## amorphous SrTiO3, reaction Sr-O + NH3 → Sr-NH2 + H-O of one molecule with one Sr-O bond, at one 2.61 Å bond picked for a low product, with the attacked Sr bonded to 8 O, and the leaving O to 1 Ti and 3 Sr at angles of 87°, 104° and 159° to the bond
PBE0-D3(BJ) on r²SCAN+rVV10 geometries results
remark: a learned potential made the glass
calculated electronic gap of the cell at k = 0 before the gas molecule enters: 5.65 eV
calculated HOMO–LUMO gap of the reactant-complex cell at Γ: 5.49 eV

## hydrogenated amorphous silicon carbide (a-SiC:H, 42 at.% H, Si40C44H60 cell), reaction Si-CH3 + H2S → Si-SH + CH4 of one molecule with one Si-CH3 bond, one Si–C bond (1.85 Å, chosen for a low saddle-point energy), Si under attack 4-fold coordinated by C, leaving C shared by 3 H and 1 Si at 105°, 111° and 116° to the bond
PBE0-D3(BJ) on r²SCAN+rVV10 geometries results
remark: the glass is a bond-switching model
calculated electronic gap of the cell at k = 0 before the gas molecule enters: 4.57 eV
calculated HOMO–LUMO gap of the reactant-complex cell at Γ: 4.59 eV
calculated transition-state band gap at Γ: 4.50 eV
calculated Γ–Γ gap of the periodic cell in the product configuration: 4.55 eV